First-principles data

orthorhombic CaAu<sub>10</sub>Al<sub>2</sub> (#69) | Eliashberg theory (on r2SCAN's linear response, with PBEsol's spin-orbit correction) | λ<sub>ep</sub>⟨(ħω)²⟩ in r²SCAN, including any correction for spin–orbit coupling: 63 meV² | α²F-weighted log-average phonon energy from r2SCAN, including any correction for SOC: 5.3 meV
triclinic Ca<sub>2</sub>Bi<sub>2</sub>O<sub>5</sub> (#2), (1 1 -1) surface | r2SCAN+rVV10 (remark: perhaps lowered by a distortion) | surface energy σ: 0.7 J/m2